Q: What does DFT (LDA) give for Pb2SnS2Se (space group Imm2)?
A: The lowest optical phonon frequency at Γ (imaginary shown as negative) is -66.73 1/cm.

Task: estimate the MACE-MPA-0 (machine-learned potential) result for FeNi2Sn3 (space group Cmmm).
Answer: lowest optical phonon frequency at Γ (imaginary shown as negative) 82.41 1/cm

Task: estimate the DFT-r2SCAN result for omeiite (OsAs2) (biaxially strained by +1.5% in the (010) plane).
Answer: lowest optical phonon frequency at Γ (imaginary shown as negative) 136.7 1/cm

Q: What does DFT-PBEsol give for antiperovskite Ti3AlC?
A: The lowest optical phonon frequency at Γ (imaginary shown as negative) is 226.8 1/cm.

Task: estimate the SevenNet-0+D3(BJ) (machine-learned potential) result for Mg2Cd2Se3Te (space group P3m1).
Answer: lowest optical phonon frequency at Γ (imaginary shown as negative) 26.11 1/cm

Task: estimate the DFT-PBEsol result for the Nb-Al compound NbAl2 (space group I4/mmm) (external pressure of 3 GPa).
Answer: lowest optical phonon frequency at Γ (imaginary shown as negative) 235.3 1/cm

Task: estimate the DFT-PBEsol result for CSi3O8 (space group R3m).
Answer: lowest optical phonon frequency at Γ (imaginary shown as negative) -206.9 1/cm

Q: What does PBE+D3(BJ) give for InGaSeTe (space group R3m) (+1.2% biaxial strain in the (0001) plane)?
A: The lowest optical phonon frequency at Γ (imaginary shown as negative) is 40.52 1/cm.

Task: estimate the PET-OMat-S (machine-learned potential) result for FeSi-type RuSi (space group P213).
Answer: lowest optical phonon frequency at Γ (imaginary shown as negative) 132.2 1/cm

Q: What does MACE-MPA-0 (machine-learned potential) give for tin silicide (SnSi5) (space group Imm2)?
A: The lowest optical phonon frequency at Γ (imaginary shown as negative) is 105.9 1/cm.

Task: estimate the DFT-PBEsol result for a 2D sheet of tin lead oxide (Sn3PbO4) (uniaxial strain of +1.6% in the sheet plane, transverse to the shortest primitive vector).
Answer: lowest optical phonon frequency at Γ (imaginary shown as negative) 50.89 1/cm

Q: What does DFT-PBEsol give for aluminum orthoniobate (AlNbO4) (space group Pnc2) (biaxially strained by -1.5% in the (100) plane)?
A: The lowest optical phonon frequency at Γ (imaginary shown as negative) is 144.9 1/cm.